Calculated properties

[RPBE ΔSCF on r2SCAN+rVV10 geometries] clean Ir(111), N atom (bonded to 2 C and Hf, and to Ir of the surface; one of 2 alike) of intact adsorbed Hf(NMe2)4, coverage 0.98 per nm² (remark: its lab check passed, but had no case like this): binding energy of the N 1s photoemission line (zero at the Fermi level, calibrated using one measured line) = 398.04 eV